K8H2(OH) [P4/nmm] | r2SCAN+rVV10 | formation energy: -0.45 eV per atom